DFT results

Formula, Symmetry, Case, Functional, Remark, Result
a-InGaZnO4 surface at a coverage of 6.9 OH/nm², -, "band of the umbrella of SiH3 bonded to O (mixed with the antisymmetric deformation of SiH3 bonded to O; one mode per cell) at the reacting site before the step O-H* + O-SiH3* → (O)2SiH2* + H2 (earlier: SiH3(NiPr2) binds at O-H and loses NiPr2 as HNiPr2), 1.2 nm² per periodic cell", rev-vdW-DF2, "such values missed their lab check in r2SCAN+rVV10; one small patch, and a learned potential made the glass", ω_harm 946 cm-1
monoclinic O2Zr, -, "Zr-site Be, total spin moment of 1 μB in the -1 charge state and 0 μB in the -2 charge state", HSE06, "it has rearranged away from the named sites; one charge is never the lowest (negative U); such barriers missed their lab check, and real ones can be far lower", "height of the crossing point above the initial-state minimum in the configuration coordinate diagram, electron capture at q = -1 1.04 eV"
the reaction Ir(C2H4)(Cp)* → Ir(C2H4)* + (Cp)* on Ir(111), -, -, RPBE//rev-vdW-DF2, "an adsorbate's ring lies on the surface, and has nearly left its metal", activation barrier relative to the adsorbed reactant 0.32 eV
Ni2Si, Pnma, "Cr solute, rich limits from the elemental reference phases or the onset of spontaneous vacancy formation, neglecting secondary compound phases", RPBE on r2SCAN geometries, not checked against measurements, "equilibrium interstitial diffusion activation energy Q in the Ni-rich limit, measured from its lowest-energy site 4.10 eV; equilibrium interstitial diffusion activation energy Q in the Si-rich limit, measured from its lowest-energy site 4.40 eV"
clean α-Al2O3(0001) surface, -, "band of the antisymmetric Mo-F stretch of F bonded to Mo (one mode per cell) at the reacting site after the step MoF6 → MoF5* + F*, 1.4 nm² per periodic cell", r2SCAN+rVV10, "the product may have lower forms; less sure, as it couples to atoms that were held", portion of the band attributable to the stated motion 61 %
a-InGaZnO (In:Ga:Zn = 3:1:1), -, "O atom (bonded to 2 In, 1 Ga and 1 Zn; 2.72 Å from the defect) at interstitial H (charge +1; as a hydroxyl; nearest metals Zn at 2.3 Å, In at 2.6 Å, In at 2.6 Å, In at 2.6 Å and In at 3.0 Å)", r2SCAN, "not checked against measurements; a learned potential made the glass; the structure isn't a minimum in HSE06; includes a lasting rearrangement of the glass; without the cell's charged background, about 0.2 eV higher per unit of positive charge; with the core hole its sign may differ", initial-state O 1s core-level binding energy shift relative to the O average in the defect-free film 0.35 eV; change in the atom's initial-state O 1s binding energy on introducing the defect 0.14 eV
short-circuited Pt(111)/wurtzite Al0.67Sc0.33N(0001)/Pt(111) capacitor, -, "8 cation planes, zigzag-chain alloy, strained fcc platinum electrodes, atomically sharp interfaces, single domain, Mo interlayer substituting the first metal plane of the top electrode, polarization pointing toward the top electrode", r2SCAN+rVV10, not checked against measurements, mean out-of-plane polar cation–anion displacement δ_z in the bulk crystal 0.50 angstrom
hydroxylated α-quartz SiO2(10-10) with 7.6 vicinal silanol groups per nm², -, "surface O atom (bonded to H and Si, and to Ga of the adsorbate; donating an H bond to O; level with the adsorbate-free surface's top heavy atom) beside intact adsorbed GaMe3, adsorbed at an areal density of 0.76/nm²", HSE06 ΔSCF on r2SCAN+rVV10 geometries, "its lab check passed, but had no case like this", "O 1s BE (vs. E_vac of the adsorbate-free surface, one-point calibration to experiment) 538.42 eV; O 1s core-level shift with respect to the substrate line 0.33 eV"
"aqueous oxidation of the Si-H bond of Si-H at a corner of a ten-atom cage cut from silicon and capped with H, as on a (111) face (a cluster model of silicon) by ClO⁻", -, "explicit solvation by 3 extra waters, 1 molar etchant, oxidation in more than one elementary step", LC-ωPBE-D3(BJ)/SMD//B3LYP-D4, this method missed its lab check, "ΔG of the reactant complex vs. separated reactants (25 °C) 40.3 kJ/mol; G(TS1) − G(separated reactants) for Si–O formation at 25 °C 60.4 kJ/mol; G_rel of the intermediate (adduct, 25 °C, separated reactants as reference) 56.2 kJ/mol; G(TS2) − G(separated reactants), H–O forming, Si–H breaking, O–Cl breaking, 25 °C 122.9 kJ/mol; ΔG_PC relative to isolated reactants (T = 25 °C) -359.4 kJ/mol"
Ti replacing Ni at the (111) twin boundary in NiSi with the MnP structure, -, 1.14 nm² per solute atom, r2SCAN, not checked against measurements; may depend strongly on the coverage; the cut leaves faces that lie above the crystal's plain ones, "change in Griffith work of interfacial separation per solute atom (Rice-Wang, negative if embrittling), solute at the energetically preferred site on either fracture surface -0.32 eV; areal change in separation energy caused by the solute, for the most favorable site on either fracture surface -0.04 J m-2; fracture-surface segregation energy, lowest over the sites of both surfaces, relative to substitutional solute in bulk NiSi (negative = attractive) -1.83 eV"
the aqueous cleavage of the Si-N bond of Si(NH2)2(OH)-NHSiH3 (a cluster model of silicon nitride) by water, -, "4 further explicit waters, in pure water, an alternative to the lowest path found, associative path", LC-ωPBE-D3(BJ)/SMD//B3LYP-D4, this method missed its lab check; ωB97M-V's Si-N barriers are far below those from measured etch rates, Gibbs free energy barrier at 25 °C (largest rise from the reactants or any preceding minimum) 50.4 kJ/mol
hydroxylated rutile SnO2(110) with 4.7 terminal and 4.7 bridging OH per nm², -, "O atom (in C2H8NOSn; bonded to H and Sn) of the adsorbed product of the step (O)2Sn(NMe2)2* + H2O → (O)2Sn(NMe2)(OH)* + HNMe2 (earlier: Sn(NMe2)4 binds at O-H and loses NMe2 as HNMe2, then the grafted group loses NMe2 as HNMe2 to another O-H), adsorbed at an areal density of 0.78/nm²", HSE06 ΔSCF on r2SCAN+rVV10 geometries, "not checked against measurements; one NMe2 had taken a further hydrogen beforehand, which the equation doesn't show; the product may have lower forms", O 1s core-level shift with respect to O bound to 2 H atoms in gaseous H2O -2.85 eV